{"compound": "RbAg2BaTe4", "space_group": "I4mm", "method": "DFT (r2SCAN)", "shear modulus [GPa]": 14, "Young's modulus [GPa]": 36}
{"compound": "BaZn2N2", "space_group": "I4_1/amd", "method": "DFT (r2SCAN)", "shear modulus [GPa]": 26, "Young's modulus [GPa]": 69}
{"compound": "MgWOs2", "space_group": "Fm-3m", "method": "DFT (r2SCAN)", "shear modulus [GPa]": 153, "Young's modulus [GPa]": 388}
{"compound": "NaAg2TaO4", "space_group": "P2/c", "method": "DFT (r2SCAN)", "shear modulus [GPa]": 26.9, "Young's modulus [GPa]": 72}
{"compound": "ZrVGe", "space_group": "I4/mmm", "method": "DFT (r2SCAN)", "shear modulus [GPa]": 84.5, "Young's modulus [GPa]": 215}
{"compound": "AuCOCl", "space_group": "Cmcm", "method": "r²SCAN+rVV10", "shear modulus [GPa]": 7, "Young's modulus [GPa]": 17}
{"compound": "YPd2Ga", "space_group": "Pnma", "method": "DFT-PBE", "shear modulus [GPa]": 32, "Young's modulus [GPa]": 87}
{"compound": "Sc3MgNi2Si4", "space_group": "Cm", "method": "DFT (r2SCAN)", "shear modulus [GPa]": 61, "Young's modulus [GPa]": 157}